{"formula": "trigonal La₂O₃(0001) on Ta₃N₅(001)", "xc": "r2SCAN+rVV10", "work of separation [J/m²]": 2.15, "shortest distance across [Å]": 1.90, "interface dipole [eV]": -0.0837}
{"formula": "P-3m1 La2O3(0001) on I41/amd YVO4(110)", "xc": "r2SCAN+rVV10", "work of separation [J/m²]": 1.18, "shortest distance across [Å]": 2.15, "interface dipole [eV]": -1.27}